Simulation summary

| Formula | Symmetry | Theory | Electron effective mass [mₑ] |
|---|---|---|---|
| triclinic Ag2RuCl6 | P-1 | r2SCAN+rVV10 | 2.20 |
| La<sub>3</sub>Cu<sub>3</sub>Bi<sub>4</sub> | I-43d, #220 | r2SCAN+rVV10 | 0.30 |
| Na<sub>2</sub>LaCeTi<sub>4</sub>O<sub>12</sub> | C2, #5 | r2SCAN+U | 0.93 |
| CuBO2 | I-42d | r²SCAN | 0.54 |
| C<sub>14</sub>H<sub>11</sub>NO<sub>2</sub>S | P-1, #2 | r2SCAN+rVV10 | 8.00 |
| LiTlCl<sub>4</sub> | P-42c, #112 | r2SCAN+rVV10 | 0.72 |
| C<sub>9</sub>H<sub>27</sub>Ge<sub>4</sub> | R-3, #148 | r2SCAN+rVV10 | 0.88 |
| RbCrP2S7 | C2 | r²SCAN | 4.60 |